DFT results

Li2Ba2BeAs4 (space group Ibam) | r2SCAN+rVV10 | calculated energy band gap 0.37 eV